* amorphous phase of In-Ga-Zn-O with 2:2:1 cation stoichiometry, In atom (bonded to 6 O; 3.35 Å from the defect) at interstitial H (charge -1; as a hydroxyl; nearest metals Ga at 2.3 Å, Ga at 2.8 Å, In at 2.9 Å, Zn at 2.9 Å and In at 3.3 Å): LAK on r2SCAN geometries (remark: such values missed their lab check, which had only other elements; a learned potential made the glass; metals trap two of the electrons, and in HSE06 such forms are almost never as stable as charge +1; includes a lasting rearrangement of the glass) quadrupole coupling C_Q of ¹¹⁵In 275 MHz
* interstitial molecular O2 in amorphous InGaZnO4 quenched at 3 K/ps, at a site beside a void where it rests at charge 0 as a triplet O2 molecule, with O bonded to no metal, and O bonded to no metal: HSE06 (relaxed in HSE06) (remark: a learned potential made the glass; not checked against measurements, and a related check on crystals missed; one site in one model) effective correlation energy U 0.30 eV
* clean (0001) surface of ruthenium, C atom (in C4H11OSi; bonded to 3 H and Si, and to Ru of the surface) of reacted SiMe3(OEt) (split into C4H11OSi (on Ru) and CH3 (on Ru)), coverage 0.99 per nm²: RPBE ΔSCF on r2SCAN+rVV10 geometries (remark: its lab check passed, but had no case like this; other products may be lower) core-level C 1s binding energy (from the Fermi level, calibrated to one measured line) 283.59 eV
* amorphous phase of In-Ga-Zn-O with 4:2:3 cation stoichiometry, In atom (bonded to 5 O and 1 H; to 6 O without the defect; 2.18 Å from the defect) at an O vacancy holding two H (charge 0; as two H on metals; the missing O was bonded to 2 In and 2 Ga; nearest metals Ga at 1.7 Å, Ga at 2.2 Å, In at 2.4 Å, In at 2.4 Å and Zn at 3.6 Å): DFT (r2SCAN) (remark: not checked against measurements; a learned potential made the glass; with the core hole its sign may differ) initial-state In 1s binding-energy shift (relative to its element's mean in the defect-free film) -0.02 eV, initial-state In 1s binding-energy shift (relative to the same atom without the defect) 0.14 eV
* gas-phase ion-pair formation e⁻ + APTES → CH3CH2OSi(OCH2CH3)CH2CH2CH2NH2⁺ (rearranged) + OEt⁻ + e⁻, parent molecule: (3-aminopropyl)triethoxysilane: ωB97M-V//ωB97X-D3(BJ) (remark: not checked against measurements) thermochemical threshold energy at 0 K 7.22 eV
* S-atom loss on electron ionization of gaseous RuS2 (products: RuS⁺ + S + 2 e⁻): PBE0-D3(BJ)//ωB97X-D3(BJ) (remark: not checked against measurements; a ground state's spin is unsure) thermochemical threshold energy at 0 K 11.85 eV
* acid hydrolysis of the Si–C bond in Si(CH2SiH3)2(OH)-CH2SiH3 (a cluster model of SiC or SiCO) by H3O⁺ in aqueous solution, 3 further explicit waters, etchant at 1 mol/L, dissociative path: B3LYP-D4/C-PCM (remark: this method missed its lab check; probably too high, as the hydronium must stay beside the bond) Gibbs energy rise at 25 °C (between the two points that set ωB97M-V's barrier) 157.5 kJ/mol
* reaction SeOBr(g) → SeBr(g) + O(g): r2SCAN-D4//ωB97X-D3(BJ) (remark: not checked against measurements) bond dissociation energy at 0 K 4.12 eV
* amorphous In-Ga-Zn oxide (In:Ga:Zn = 5:1:6), O atom (bonded to 2 In and 2 Zn; 3.26 Å from the defect) at an O vacancy holding two H (charge 0; as two H on metals; the missing O was bonded to 2 In and 1 Ga; nearest metals Ga at 1.8 Å, In at 2.1 Å, Zn at 3.0 Å, In at 3.2 Å and Zn at 3.4 Å): LAK on r2SCAN geometries (remark: such values missed their lab check; a learned potential made the glass; includes a lasting rearrangement of the glass) quadrupole coupling C_Q of ¹⁷O 4.48 MHz
* excess Cu atom in non-crystalline GeSe, charge +1, Fermi level at mid-gap, mean over cells' lowest sites: PBEsol on r2SCAN geometries (remark: not checked against measurements; a learned potential made the glass) solution energy (against bulk Cu) -0.03 eV, solution energy (against a free Cu atom) -4.11 eV
* surface product of MoOF4 + N-H* → N-MoOF3* + HF on a-Si3N4 with 4.3 NH2 and 4.3 NH sites per square nanometer, reaction MoOF3* + H2 → MoHF3(OH)*, 1.16 nm² cell: HSE06-D3(BJ)//r2SCAN+rVV10 (remark: not checked against measurements; its edge-sharing tetrahedra may be unusually reactive; one patch of a glass that a learned potential made; the slab has a lower form) activation barrier (from the adsorbed state) 2.42 eV, transition-state energy (relative to the separated reactants) 2.31 eV, reaction energy (from the separated reactants to the adsorbed products) 1.18 eV
* TaSi2 (P6222), Na migration by the vacancy mechanism, on Si's site, paired with a vacancy of Si: PBEsol on r2SCAN geometries (remark: not checked against measurements) solute-vacancy binding energy (positive if they attract) 0.52 eV
* oxidation of the Si–Ge bond in the SiGe cluster model SiH2F-GeH3 by HO2⁻ in water, 3 further explicit waters, etchant at 1 mol/L, multistep oxidation: ωB97M-V/C-PCM//B3LYP-D4 (remark: this method missed its lab check; the change with temperature is unreliable; another path, with a much lower barrier, may be taken instead; ωB97M-V's barriers for Ge and SiGe are far above those from measured etch rates) log10 of the Eyring rate per bond in s⁻¹ (80 °C, 1 mol/L of etchant) 6.9
* CH3NH2 adsorbed on the NiSi (010) facet terminated by nickel and silicon (b axis shortest, c axis longest): detailed balance with unit sticking on rev-vdW-DF2 (remark: this method missed its lab check on binding energies) log10 of the desorption rate constant in s⁻¹ (200 °C) 2.6, log10 of the desorption rate constant in s⁻¹ (300 °C) 5.0, log10 of the desorption rate constant in s⁻¹ (400 °C) 6.7
* SiH4 adsorption on fluorinated monoclinic HfO2(001), bridging F coverage 7.6 nm⁻², coverage 0.95 per nm², intact: r2SCAN+rVV10 (remark: one of several forms of this termination; the surface is metastable, as it has a lower form) net Bader charge on the adsorbate 0.06 e, vacuum level shift on adsorption -0.41 eV
* NiAl (110), bare, tetrakis(dimethylamido)hafnium adsorbed on a full inhibitor layer of aniline (bound by aniline → C6H6N* + ½ H2; 4.3 per nm²), less one molecule per cell,, 0.92 nm² cell, gas at 10 Pa: transition-state theory on optB88-vdW//r2SCAN+rVV10 (remark: not checked against measurements; crowded by its periodic images; with estimated vibrations) log10 of the equilibrium fractional coverage by the intact molecule, ignoring reactions (250 °C) -5.6
* diamond cubic Si (Fd-3m), Te on Si's site next to a vacancy of Si, charge -1, spin 1/2, about Cs symmetry, nucleus: Si with 3 Si at 2.36 to 2.40 Å, with the most spin, mean of 2 alike: DD-PBE0 on HSE06 geometries (remark: the isotropic part lacks core polarization) isotropic ²⁹Si hyperfine coupling a -307 MHz, axial ²⁹Si hyperfine coupling b (A∥ = a + 2b) -21.3 MHz
* polar orthorhombic (Pca21) HfO2 with Si on 6.25% of the cation sites, (111) film at -2% biaxial strain, one quasi-random Hf30Si2O64 cell: r2SCAN+rVV10 volume per cation site 32.28 Å³, mean polar displacement of the anions from their fluorite sites 0.231 Å, mean in-plane stress (positive if tensile) -7.9 GPa
* gas-phase ion-pair formation e⁻ + InCl2(SMe) → InCl(SMe)⁺ + Cl⁻ + e⁻: ωB97M-V//ωB97X-D3(BJ) (remark: not checked against measurements) thermochemical threshold energy at 0 K 7.59 eV
* amorphous phase of In-Ga-Zn-O with 1:1:2 cation stoichiometry, O atom (bonded to 1 In, 1 Ga and 1 Zn at 1.81 to 2.05 Å), defect-free, quenched sample 6: r2SCAN with semicore states (remark: such values missed their lab check; a learned potential made the glass) quadrupole coupling C_Q of ¹⁷O 4.68 MHz
* gaseous VH4, name: vanadium tetrahydride: CCSD(T)//ωB97X-D3(BJ) (remark: not checked against measurements) vertical ionization energy 9.18 eV, vertical electron affinity 2.16 eV, adiabatic electron affinity 2.44 eV
* slab model of the orthorhombic Pca21 ZrO2 (001) surface (free-standing, 6 cation layers), polar axis c, with 2 HCl taken up on each face per 27 Å² cell, faces named by its polarization as cut: HSE06 on r2SCAN+rVV10 geometries (remark: not checked against measurements; the film left that phase as it relaxed, and what it became depends on the search; rough, as the bare film leaves this phase) energy change from the bare film (per HCl taken up, negative if favorable) -1.297 eV
* Ir (fcc) sigma-7 (321)[-111] symmetric tilt grain boundary with Mn solute, substituting on the most open Ir site, one solute atom per 0.83 nm²: DFT (r2SCAN) (remark: this method missed its lab check) segregation energy from a substitutional site in bulk Ir (negative if bound) -0.05 eV
* amorphous InZnO_x (In/Zn = 1/3), In atom (with a share of the trapped electrons; neighbours O at 2.09, 2.22, 2.25 and 2.47 Å; nearest metal Zn at 2.91 Å; 3.88 Å from the defect) at an O vacancy holding one H (charge -1; as H on metal; the missing O was bonded to 1 In and 3 Zn; nearest metals Zn at 2.0 Å, Zn at 2.1 Å, Zn at 2.4 Å, In at 2.5 Å and Zn at 3.1 Å): r2SCAN ΔSCF (remark: not checked against measurements; a learned potential made the glass; it may ionize in a larger cell; metals trap two of the electrons, and in HSE06 such forms are almost never as stable as charge +1; includes a lasting rearrangement of the glass; without the cell's charged background, about 0.2 eV higher per unit of positive charge) core-level In 3d binding-energy shift (relative to its element's mean in the defect-free film) -0.68 eV
* CH3N(CH3)CH2C(CH3)O* + O* → CH3N(CH3)CH2C(CH2)O* + OH* on Cu(111): RPBE//rev-vdW-DF2 (remark: a lower minimum lies just before the saddle) activation barrier from the separately adsorbed reactants 0.36 eV
* Nb_Mo–V_S complex in free-standing monolayer 2H-MoS2: hybrid DFT (HSE06) most stable charge with Fermi level in mid gap -1 e, highest stable charge 0.00 e, lowest stable charge -1 e
* Ni single atom on pristine 1T-phase HfS2 monolayer, free-standing, at the transition state for passing through: r2SCAN+rVV10 distance from the sheet's mid-plane 0.34 Å, Bader charge of Ni 0.02 e, Hirshfeld moment of Ni 0.00 μB, net spin moment 0 μB, shortest Ni-S distance 2.11 Å, shortest Ni-Hf distance 2.38 Å
* I⁻ formation from gaseous ZrI4 by electron-induced ion-pair dissociation, leaving ZrI3⁺: ωB97M-V//ωB97X-D3(BJ) (remark: not checked against measurements) thermochemical threshold energy at 0 K 7.83 eV
* α-quartz SiO2, complex of substitutional B on the Si site and substitutional Sn on the Si site, charge 0, spin 1/2, about C1 symmetry, nucleus: Si with 4 O at 1.60 to 1.65 Å, 3.11 Å from the atom with the most spin: hybrid DFT (HSE06) (remark: the isotropic part lacks core polarization) principal ²⁹Si hyperfine value (smallest in size) 15.0 MHz, principal ²⁹Si hyperfine value (middle in size) 16.3 MHz, principal ²⁹Si hyperfine value (largest in size) 17.2 MHz
* amorphous Al2O3 with 7.2 OH/nm², reaction O-H* + Mo(NtBu)2(NMe2)2 → O-Mo(NtBu)2(NMe2)* + HNMe2 (Mo(NtBu)2(NMe2)2 = bis(tert-butylimido)bis(dimethylamido)molybdenum) at a full inhibitor layer of ethanol (bound by EtOH + OH* → C2H5O* + H2O; 5.4 per nm²), 1.11 nm² cell: HSE06-D3(BJ)//r2SCAN+rVV10 (remark: not checked against measurements; a surface atom is drawn up, over an unknown barrier; one patch of a glass that a learned potential made; the slab has a lower form) reaction energy (from the separated reactants to the adsorbed products) 1.27 eV
* As-doped 3C-SiC (F-43m) with 3.12% of the C sites substituted (1.5×10²¹ cm⁻³), periodic array of neutral dopants, at the undoped r2SCAN lattice, no spin-orbit coupling: TASK on r2SCAN geometries (remark: not checked against measurements) Fermi level above the conduction band edge (undoped host with as many electrons in jellium) 0.691 eV
* lone tin atom on a free-standing one-layer 1H-WSe2 membrane with one vacant Se column (two Se atoms missing), where it lands: r2SCAN+rVV10 (remark: this method missed its lab check) distance from the sheet's mid-plane 2.43 Å